Ge1 Hg3 O4 (P1), +0.75% biaxial strain parallel to (100)
functional: r2SCAN+D3(BJ)
longest distance from Ge to its first shell of neighbours: 1.783 Å
strain normal to the (100) plane: -0.645 %

B4 Co2 Nb1 (Immm)
functional: r2SCAN
density of states within about 0.2 eV of the Fermi level: 0.258 states/eV per atom
shear modulus (Hill average): 210.1 GPa
Young's modulus (Hill average): 512.3 GPa
Poisson's ratio (Hill average): 0.219
longitudinal speed of sound in a polycrystal: 9.012 km/s
transverse speed of sound in a polycrystal: 5.406 km/s